Calculated properties

TaO(AsO4) in #62 / DD-r2SCANH with spin-orbit coupling / DD-r2SCANH minimum direct gap minus fundamental gap: 0.00 eV
Tl3VSe4 in #217 / DD-r2SCANH with spin-orbit coupling / DD-r2SCANH minimum direct gap minus fundamental gap: 0.00 eV
LuMoO4Cl in #2 / DD-r2SCANH with spin-orbit coupling / DD-r2SCANH minimum direct gap minus fundamental gap: 0.29 eV
Be2SiO4 in #122 / DD-r2SCANH / DD-r2SCANH minimum direct gap minus fundamental gap: 0.06 eV
SnGeO3 in #148 / DD-r2SCANH with spin-orbit coupling / DD-r2SCANH minimum direct gap minus fundamental gap: 1.12 eV
RbAlP2O6F2 in #164 / DD-r2SCANH with spin-orbit coupling / DD-r2SCANH minimum direct gap minus fundamental gap: 0.00 eV
HgCdO2 in #166 / DD-r2SCANH with spin-orbit coupling / DD-r2SCANH minimum direct gap minus fundamental gap: 0.00 eV
γ-Ca3(PO4)2 / DD-r2SCANH / DD-r2SCANH minimum direct gap minus fundamental gap: 0.00 eV
Rb4ICl3 in #229 / DD-r2SCANH with spin-orbit coupling / DD-r2SCANH minimum direct gap minus fundamental gap: 0.00 eV
RbAcTiO4 in #19 / DD-r2SCANH with spin-orbit coupling / DD-r2SCANH minimum direct gap minus fundamental gap: 0.00 eV
V2Si2O9 in #8 / DD-r2SCANH / DD-r2SCANH minimum direct gap minus fundamental gap: 0.02 eV
Dion–Jacobson layered perovskite CsSr2Nb3O10 / DD-r2SCANH with spin-orbit coupling / DD-r2SCANH minimum direct gap minus fundamental gap: 0.43 eV
CuKrAt in #129 / DD-r2SCANH with spin-orbit coupling / DD-r2SCANH minimum direct gap minus fundamental gap: 0.00 eV
Li2TiF6 in #162 / DD-r2SCANH / DD-r2SCANH minimum direct gap minus fundamental gap: 0.10 eV
CuCdI3 in P-31m / DD-r2SCANH with spin-orbit coupling / DD-r2SCANH minimum direct gap minus fundamental gap: 0.12 eV
TlMgCl3 in #62 / DD-r2SCANH with spin-orbit coupling / DD-r2SCANH minimum direct gap minus fundamental gap: 0.00 eV
TlPb2Br4Cl3 in C2/m / DD-r2SCANH with spin-orbit coupling / DD-r2SCANH minimum direct gap minus fundamental gap: 0.00 eV
RbScO2 in #194 / DD-r2SCANH with spin-orbit coupling / DD-r2SCANH minimum direct gap minus fundamental gap: 0.50 eV
CsInO2 in I-42d / DD-r2SCANH with spin-orbit coupling / DD-r2SCANH minimum direct gap minus fundamental gap: 0.00 eV
beta-Li3TaO4 in #15 / DD-r2SCANH with spin-orbit coupling / DD-r2SCANH minimum direct gap minus fundamental gap: 0.08 eV
Li2Ca2O3 in Immm / DD-r2SCANH / DD-r2SCANH minimum direct gap minus fundamental gap: 0.00 eV
CaHgO2 in #166 / DD-r2SCANH with spin-orbit coupling / DD-r2SCANH minimum direct gap minus fundamental gap: 0.44 eV